DFT results

wurtzite GaN in P63mc, Li on Ga's site next to a vacancy of N, charge 0, spin 1/2, about Cs symmetry, nucleus: Ga with 3 N at 1.89 to 1.90 Å, 3.47 Å from the atom with the most spin by HSE06 hybrid DFT (remark: this charge is never the stable one; the isotropic part lacks core polarization) => gallium-69 contact hyperfine constant 54.3 MHz, b(⁶⁹Ga) (axial hf term, A∥ = a + 2b) 27.7 MHz
beta-Ga2O3 in C2/m, Cl on O's site next to Mg on Ga's site, charge +1, spin 1/2, on the O site with 3 Ga at a mean 1.91 Å and the Ga site with 6 O at a mean 2.00 Å, about C1 symmetry, nucleus: Ga with 6 O at 1.93 to 2.09 Å, 2.09 Å from the atom with the most spin by DD-PBE0 on HSE06 geometries (remark: the isotropic part lacks core polarization) => gallium-69 contact hyperfine constant -40.8 MHz, b(⁶⁹Ga) (axial hf term, A∥ = a + 2b) -0.37 MHz
GaAs, gallium-on-arsenic antisite next to a gallium-on-arsenic antisite, charge +1, spin 1/2, about Cs symmetry, nucleus: Ga with 3 As at 2.44 to 2.46 Å and 1 Ga at 2.56 Å, 2.56 Å from the atom with the most spin, mean of 2 alike by DD-PBE0 on HSE06 geometries (remark: the ground state is unsure; the isotropic part lacks core polarization) => gallium-69 contact hyperfine constant 154 MHz, b(⁶⁹Ga) (axial hf term, A∥ = a + 2b) 37.7 MHz